Formula	Space group	Case	Theory	Remark	Result
MgLa2Ge2	P4/mbm	neutral La-on-Mg antisite, 30-atom cell	SCAN+rVV10	-	density of states within about 0.4 eV of the Fermi level 0.446 states/eV per atom
hexagonal Ti₄ZnInN₂ (titanium zinc indium nitride)	No. 187	-	v2-sregTM	-	density of states within about 0.4 eV of the Fermi level 0.469 states/eV per atom
cubic Zr-Cr-Ni compound ZrCrNi₄	No. 216	neutral Ni on the Zr site, 24-atom supercell	MS1	not the ground state	density of states within about 0.4 eV of the Fermi level 0.924 states/eV per atom; spin polarisation near the Fermi level -7.35 %; net spin moment of the cell 21.55 μB; largest spin moment on one atom 3.385 μB
tetragonal La-Ag-Al compound LaAg₂Al₂	No. 139	substitutional Pb on the Ag site, 1 out of 10	HSE06	-	density of states within about 0.4 eV of the Fermi level 0.419 states/eV per atom
trigonal Hf-V-W compound HfV₈W₃	No. 156	-	revTPSS	-	density of states within about 0.4 eV of the Fermi level 0.719 states/eV per atom
monoclinic ZrTiSe₄ (zirconium titanium selenide)	No. 10	substitutional Re on the Ti site, 1 out of 4	optB88-vdW	-	density of states within about 0.4 eV of the Fermi level 0.328 states/eV per atom; spin polarisation near the Fermi level 1.01 %; net spin moment of the cell 2.651 μB; largest spin moment on one atom 1.513 μB
tetragonal Ti-Pd-Zn compound Ti₄Pd₄Zn	No. 139	neutral Pd vacancy, 27-atom supercell	r²SCAN	-	density of states within about 0.4 eV of the Fermi level 0.883 states/eV per atom
tetragonal Y-Rh-Bi compound Y₄Rh₃Bi₈	No. 115	neutral Y on the Bi site (site 2 of 4), 30-atom supercell	r²SCAN	doubtful	density of states within about 0.4 eV of the Fermi level 0.653 states/eV per atom
orthorhombic Ta₄B₇P	No. 65	short dopant–dopant distance	PBEsol	-	density of states within about 0.4 eV of the Fermi level 0.372 states/eV per atom
NbRhAs2	Pnma	-	r²SCAN+rVV10	-	density of states within about 0.4 eV of the Fermi level 0.457 states/eV per atom
D024 TiPt₃	-	substitutional Ga on the Pt site (site 1 of 2), 1 out of 24	PBEsol	-	density of states within about 0.4 eV of the Fermi level 0.654 states/eV per atom
tetragonal Sr-Mg-In compound SrMgIn₃	No. 119	substitutional Ag on the In site (5-fold site), 1 out of 15	HSE06	-	density of states within about 0.4 eV of the Fermi level 0.264 states/eV per atom
monoclinic In₃NAsSb	No. 8	neutral N vacancy, 36-atom supercell	r²SCAN	-	density of states within about 0.4 eV of the Fermi level 0.165 states/eV per atom
orthorhombic Cr-Fe-Al compound CrFe₄Al₆	No. 71	-	r²SCAN	-	density of states within about 0.4 eV of the Fermi level 0.632 states/eV per atom; spin polarisation near the Fermi level -41.54 %; largest spin moment on one atom 3.025 μB
orthorhombic La₂Rh₃PtP₄ (lanthanum rhodium platinum phosphide)	No. 21	-	rev-vdW-DF2	-	density of states within about 0.4 eV of the Fermi level 0.522 states/eV per atom
trigonal SnPt₄Se₁₀ (tin platinum selenide)	No. 164	substitutional Bi on the Sn site, 1 out of 4	optPBE-vdW	-	density of states within about 0.4 eV of the Fermi level 0.231 states/eV per atom